Mo5Ta [#65] was studied in r²SCAN, where its D(E) averaged from about 0.2 eV below to about 0.2 eV above E_F equals 0.478 states/eV per atom, its isotropically averaged Drude plasma energy equals 6.968 eV and its ⟨ρλ⟩ (orientational average) equals 8.527 10⁻¹⁶ Ω m².

BeAg2GeO4 [I-4] was studied in SevenNet-0 (machine-learned potential), where its B_0 equals 111 GPa.

Zr4AlB7 [P-6m2] was studied in PET-OMAD-S (machine-learned potential), where its E_f equals -0.85 eV/atom.

Within PET-OMat-S (machine-learned potential), GaInSc4N2 [#187] is found to have a polycrystalline shear modulus in the Voigt-Reuss-Hill approximation of 65.18 GPa, an E_Hill of 159.0 GPa, an elastic tensor component C11 of 193.8 GPa, an elastic tensor component C12 of 62.90 GPa, an elastic tensor component C13 of 40.59 GPa and an elastic tensor component C33 of 177.4 GPa.

Within HSE06, Rb2NaNbO4 [I-42m] is found to have a volume of 21.2 Å³/atom.

AlCuNi [#74] was studied in EAM (force field) (remark: doubtful: it relaxed to a cell whose proportions differ from the given one's by over 8%), where its polycrystalline shear modulus in the Voigt-Reuss-Hill approximation equals 29.24 GPa, its E_Hill equals 78.81 GPa, its Poisson's ratio from the Hill-averaged bulk and shear moduli equals 0.348, its v_L (polycrystal) equals 4.553 km/s, its polycrystalline shear wave velocity equals 2.201 km/s and its θ_D from the mean sound velocity equals 307.9 K.

Tl2BiOF5 [I4mm] was studied in PBEsol, where its E_f equals -1.63 eV/atom.

Within r2SCAN+rVV10, AgNiY2 [#38] (shear strain of +4.5% between the [001] and [100] directions) is found to have a calculated band-gap energy of 0.00 eV.

Within HSE06, Ga5As4Sb [#119] (in the unit cell of Al5As4Sb) is found to have a calculated minimum direct band gap of 0.914 eV.

Ga2AlInTeSe3 [#8] ((100) in-plane biaxial strain of +1.6%, no out-of-plane cell relaxation) was studied in PET-MAD-S 1.6+D3(BJ) (machine-learned potential), where its E_strained − E_unstrained equals 4.202 meV per atom and its direction-averaged in-plane stress σ_ip (positive for tension) equals 1.506 GPa.

In4C3 [#166] was studied in BLYP, where its E_f equals 0.92 eV/atom.

Within PBEsol, Ca4AsS2Cl [#139] (remark: doubtful) is found to have an average electron effective mass of 0.40 mₑ.

Al2Ga2PAs3 [#42] was studied in r2SCAN+D4, where its lowest zone-center optical phonon frequency (negative if imaginary) equals 96.52 cm-1, its average high-frequency dielectric constant equals 9.281 and its direction-averaged n(0) equals 3.046.

AuMoZr2 [#225] ((001) in-plane biaxial strain of +2%) was studied in r²SCAN, where its lowest zone-center optical phonon frequency (negative if imaginary) equals 116.8 cm-1.

Cs2KRbAu4Se4 [Imm2] was studied in r²SCAN, where its volume equals 34.5 Å³/atom.

Al2TaNb [#65] was studied in WC, where its D(E) averaged from about 0.2 eV below to about 0.2 eV above E_F equals 0.472 states/eV per atom and its ⟨v_F⟩ equals 4.747 10⁵ m/s.